Simulation summary

Ag7Mn in P-1; r²SCAN; density of states within about 0.4 eV of the Fermi level 0.321 states/eV per atom; spin polarisation near the Fermi level -20.51 %; largest spin moment on one atom 4.330 μB
BiPdS in P2$_1$3; rSCAN; density of states within about 0.4 eV of the Fermi level 0.392 states/eV per atom
Pt$_2$Se$_3$Te$_3$Ti in P3m1, point defect Br$_{Te}$ (site 3 of 3), 1 in every 12 substituted; rVV10; density of states within about 0.4 eV of the Fermi level 0.522 states/eV per atom; spin polarisation near the Fermi level 25.01 %; net spin moment of the cell 1.548 μB; largest spin moment on one atom 0.385 μB
C$_6$Nb$_2$Si$_3$W in P3m1; vdW-DF2; density of states within about 0.4 eV of the Fermi level 0.321 states/eV per atom
Mo$_3$NbS$_7$Se in Cm, neutral point defect V$_{Mo}$ (next to 6 S), supercell of 24 atoms; BEEF-vdW (remark: doubtful: the cell, or its vacuum, may be too small for this result); density of states within about 0.4 eV of the Fermi level 0.178 states/eV per atom
PuBi in Fm-3m, W substituting for Pu, 1 in 16; HSE06; density of states within about 0.4 eV of the Fermi level 0.356 states/eV per atom; spin polarisation near the Fermi level 81.45 %; largest spin moment on one atom 5.217 μB
Ca2Pd2Ag in C2/m, Cd substituting for Ag, 1 in 6; vdW-DF2; density of states within about 0.4 eV of the Fermi level 0.364 states/eV per atom
Co9B2Si4 in I-42m, neutral Co vacancy (12-fold site), 30-atom cell; r²SCAN; density of states within about 0.4 eV of the Fermi level 0.547 states/eV per atom; spin polarisation near the Fermi level -23.65 %; net spin moment of the cell 11.02 μB; largest spin moment on one atom 1.030 μB
Co5Pt3Ge4 in Pm; SOGGA; density of states within about 0.4 eV of the Fermi level 0.839 states/eV per atom; spin polarisation near the Fermi level -37.87 %; largest spin moment on one atom 1.168 μB
Ba2AuIn4Ge3 in C222; r²SCAN; density of states within about 0.4 eV of the Fermi level 0.365 states/eV per atom
Cu$_2$RuSc$_8$ in P-1, neutral point defect V$_{Sc}$ (next to 1 Cu and 1 Ru), supercell of 33 atoms; BEEF-vdW (remark: doubtful: a label or description may not fit the structure that was computed); density of states within about 0.4 eV of the Fermi level 0.980 states/eV per atom
Ni$_7$Pd in Fm-3m, point defect Au$_{Pd}$, 1 in every 4 substituted; PBEsol; density of states within about 0.4 eV of the Fermi level 1.519 states/eV per atom; largest spin moment on one atom 0.710 μB
Fe$_2$Te in P-3m1, point defect In$_{Fe}$ (10-fold site), 1 in every 16 substituted; r²SCAN+D3(BJ); density of states within about 0.4 eV of the Fermi level 0.534 states/eV per atom; spin polarisation near the Fermi level -32.12 %; net spin moment of the cell 43.62 μB; largest spin moment on one atom 3.023 μB
Cu$_2$Mn$_2$N in P4/mmm; MS1; density of states within about 0.4 eV of the Fermi level 0.410 states/eV per atom; spin polarisation near the Fermi level -13.79 %; largest spin moment on one atom 4.026 μB
WPt2 in Immm, Ir substituting for Pt, 1 in 18; PBEsol; density of states within about 0.4 eV of the Fermi level 0.512 states/eV per atom
Mo$_3$NbSe$_6$Te$_2$ in P3m1, neutral point defect Se$_{i}$, supercell of 36 atoms; OFR2; density of states within about 0.4 eV of the Fermi level 0.270 states/eV per atom
Co$_3$Fe$_2$Ge in P-3m1, neutral point defect Co$_{Fe}$, supercell of 36 atoms; r²SCAN (remark: doubtful); density of states within about 0.4 eV of the Fermi level 0.287 states/eV per atom; spin polarisation near the Fermi level -0.13 %
S$_5$ScY$_4$ in I4/mmm, neutral point defect V$_{S}$ (next to 6 Y), supercell of 50 atoms; r²SCAN; density of states within about 0.4 eV of the Fermi level 0.472 states/eV per atom
MoSe$_8$VW$_2$ in Pmm2, neutral point defect Vac$_{W}$ (site 2 of 2), supercell of 24 atoms; v2-sregTM (remark: doubtful: a missing or small moment may come from starting with too little spin, or none); density of states within about 0.4 eV of the Fermi level 0.630 states/eV per atom
1T-PdSe$_2$; SCAN+rVV10; density of states within about 0.4 eV of the Fermi level 0.352 states/eV per atom
Ga$_6$LaNi$_4$ in P-6m2; LDA; density of states within about 0.4 eV of the Fermi level 0.433 states/eV per atom
Al$_8$Hf$_3$Ti in R3m, point defect Nb$_{Ti}$, 1 in every 4 substituted; HSE06; density of states within about 0.4 eV of the Fermi level 0.307 states/eV per atom
C15 GdIr$_2$, point defect Hf$_{Gd}$, 1 in every 8 substituted; PBEsol; density of states within about 0.4 eV of the Fermi level 0.784 states/eV per atom; spin polarisation near the Fermi level -3.15 %; net spin moment of the cell 49.17 μB; largest spin moment on one atom 7.016 μB
Cu$_2$LaMgSi$_2$ in C2/m, point defect Pt$_{Cu}$, 1 in every 8 substituted; optB88-vdW; density of states within about 0.4 eV of the Fermi level 0.356 states/eV per atom